First-principles data

## GaN with Mg impurities at 10^19 cm⁻³, grown at 1200 °C under conditions corresponding to 1 on a scale from anion-poor (0) to anion-rich (1)
VASP (PBEsol with hybrid band edges) results
acceptor level above the valence band maximum: 0.529 eV

## BAs with Be impurities at 10^19.2 cm⁻³, grown at 900 °C under conditions corresponding to 0.8 on a scale from anion-poor (0) to anion-rich (1)
HSE06 (33% exact exchange in cubic BN) with charge corrections results
acceptor level above the valence band maximum: 0.0488 eV

## crystal of CuGaSe2 grown at anion share 1, copper share 1 and a temperature of 950 °C, with zinc doping of 10^16 per cm³
Our DFT code (r2SCAN) results
acceptor level above the valence band maximum: 0.0408 eV

## nitrogen-doped Cu2O with a dopant concentration of 10^18 cm⁻³, annealed at 400 °C after growth at 900 °C, an anion share of 0.2 and a hydrogen partial pressure of 10^−2 bar
VASP (PBEsol) results
remark: hydrogen from H2 or its compound with the anion, whichever gives it the lower chemical potential
acceptor level above the valence band maximum: 0.145 eV

## calcium-doped Ga2O3 with a dopant concentration of 10^16.3 cm⁻³, annealed at 750 °C after growth at 750 °C, an anion share of 1 and a hydrogen partial pressure of 10^0 bar
Our DFT code (r2SCAN) results
remark: hydrogen from H2 or its compound with the anion, whichever gives it the lower chemical potential
acceptor level above the valence band maximum: 0.385 eV